DFT results

Compound & Symmetry & System & Method & n at 589 nm including e–h interaction & experimental value \\
\hline
Ca$_{2}$Si$_{3}$O$_{8}$ & No. 12 & - & HSE06+BSE & 1.832 & - \\
KYHfTiO$_{6}$ & No. 216 & at 8 GPa & G0W0+BSE & 2.234 & - \\
TlScO2 & Ima2 & - & HSE06+BSE & 2.468 & - \\
MgGa2HfO6 & R3 & +1.5% uniaxial strain along [0001] & HSE06+BSE & 2.066 & - \\
PbZrO$_{3}$ (lead(II) zirconate) & No. 11 & - & HSE06+BSE & 2.658 & PbZrO3 (Pbam): refractive index = 2.2 (at 589 nm, greatest principal value) \\
Ba6SnO8 & Fm-3m & - & G0W0+BSE & 1.971 & - \\
Pb2HfTiO6 & P4/mmm & P4/mmm order with 33% unlike pairs & HSE06+BSE & 2.659 & - \\
Na$_{2}$Mn$_{3}$Cl$_{8}$ & No. 166 & spins parallel & HSE06+BSE & 1.764 & - \\